Simulation summary

DFT-r2SCAN run on Hf4Al3(0001) surface [P6/mmm, no. 191] finished: surface energy γ = 2.0 J m-2
DFT-r2SCAN run on Ti2Nb2C3(101) surface [C2/m, no. 12] finished: surface energy γ = 2.2 J m-2
DFT-r2SCAN run on Ca8Ta11NbO38(110) surface [P2, no. 3] finished: surface energy γ = 1.0 J m-2
DFT-r2SCAN run on Zr6RuO(213) surface [P-1, no. 2] finished: surface energy γ = 1.9 J m-2
DFT-r2SCAN run on Co4AlSi3(11-23) surface [R3, no. 146] finished: surface energy γ = 2.4 J m-2
DFT-r2SCAN run on Tl8Ti8W7SeO40F8(111) surface [C2, no. 5] finished: surface energy γ = 0.6 J m-2
DFT-r2SCAN run on W2Al(103) surface [I4/mmm, no. 139] finished: surface energy γ = 2.6 J m-2
DFT-r2SCAN run on Y18Cu6SnSi5S42 [R3], (11-20) surface finished: surface energy γ = 0.7 J m-2
DFT-r2SCAN run on TaV2C(010) surface [Cmcm, no. 63] finished: surface energy γ = 2.8 J m-2
DFT-r2SCAN run on BaZnOSe(21-30) surface [P63mc, no. 186] finished: surface energy γ = 0.5 J m-2
DFT-r2SCAN run on Ce3GaC(111) surface [Pm-3m, no. 221] finished: surface energy γ = 1.1 J m-2
DFT-r2SCAN run on Sr3Ga2O6(001) surface [P21/c, no. 14] finished: surface energy γ = 0.6 J m-2
DFT-r2SCAN run on Sr2HfO4 [P42/ncm], (100) surface finished: surface energy γ = 1.1 J m-2
DFT-r2SCAN run on Ag2SiO3 [P212121], (001) surface finished: surface energy γ = 0.7 J m-2
DFT-r2SCAN run on KTiIO6(2-1-12) surface [P312, no. 149] finished: surface energy γ = 0.6 J m-2
r2SCAN+rVV10 run on Cu2CdGeTeS3(111) surface [Cm, no. 8] finished: surface energy γ = 0.6 J m-2
DFT-r2SCAN run on HoTiGe [P4/nmm], (001) surface finished: surface energy γ = 0.8 J m-2
DFT-r2SCAN run on Y2OS2(11-1) surface [P21/c, no. 14] finished: surface energy γ = 0.9 J m-2
r2SCAN+D4 run on Zr2Se2S(10-1) surface [P21/m, no. 11] finished: surface energy γ = 0.3 J m-2
DFT-r2SCAN run on YRhGa(100) surface [Pnma, no. 62] finished: surface energy γ = 1.5 J m-2
DFT-r2SCAN run on CaIrSi2 [Cmcm], (131) surface finished: surface energy γ = 1.2 J m-2
DFT-r2SCAN run on Sr8Cr7MoO32 [P1], (011) surface, no spin finished: surface energy γ = 0.4 J m-2
DFT-r2SCAN run on Fe8Al(11-26) surface [R-3, no. 148] finished: surface energy γ = 2.6 J m-2
DFT-r2SCAN run on Y3AlO6(110) surface [Cmc21, no. 36] finished: surface energy γ = 1.1 J m-2
DFT-r2SCAN run on BaCuTe2 [P21/c], (10-2) surface finished: surface energy γ = 0.2 J m-2
DFT-r2SCAN run on Be8AlSn7As16(114) surface [I-4, no. 82] finished: surface energy γ = 0.8 J m-2
r2SCAN+rVV10 run on CuGeAsTe(103) surface [I212121, no. 24] finished: surface energy γ = 0.7 J m-2
DFT-r2SCAN run on Ti3W13(210) surface [Pm-3m, no. 221] finished: surface energy γ = 3.6 J m-2
r2SCAN+rVV10 run on Cu3Ga3Te4Se2(60-1) surface [C2, no. 5] finished: surface energy γ = 0.6 J m-2
DFT-PBEsol run on Ti4C3 [C2/m], (311) surface finished: surface energy γ = 2.5 J m-2
DFT-r2SCAN run on MgCoNi(001) surface [Amm2, no. 38] finished: surface energy γ = 1.6 J m-2
DFT-r2SCAN run on Zr2TaC2 [C2/c], (11-1) surface finished: surface energy γ = 2.4 J m-2